Calculated properties

| compound | space group | case | method | remark | result |
|---|---|---|---|---|---|
| InSbSe3 | R3m | -1.5% biaxial strain in the (0001) plane | r²SCAN+D3(BJ) | doubtful | electron effective mass 0.17 m₀ |
| AlB3N3P | Pmm2, no. 25 | under 3 GPa | PBE+D3(BJ) | - | a-axis length 2.786 Å; cell length b 6.129 Å; unit cell dimension c 4.997 Å; crystallographic density Dx 2.577 g/cm^3; avg. NN distance rNN 1.545 Å; minimum distance from N to its nearest neighbors 1.432 Å |